Computed values

When a gallium-on-silicon substitution (GaSi) (4-fold site) in La2AuCu4Si3 (C222) (sublattice concentration 1/9) is calculated with HSE06 (remark: doubtful: it includes the strain energy of another functional's geometry), the ΔE_sub is -0.15 eV.